Computed values

the gas-phase reaction BCl2(O2CH) → BCl2 + O2CH was studied in PBE0-D3(BJ), where its shortest B-O separation between the reactant's central atom and its leaving ligand equals 1.365 angstrom, its longest B-O(leaving ligand) distance in the reactant geometry equals 2.923 angstrom, its cumulative Wiberg-Mayer bond order of the leaving ligand to the remaining fragment equals 1.05, its relaxed force constant of the bond that breaks equals 543 N/m, its total Bader charge of the departing ligand in the reactant complex equals -0.80 e and its electronic dissociation energy to unrelaxed fragments equals 553 kJ/mol.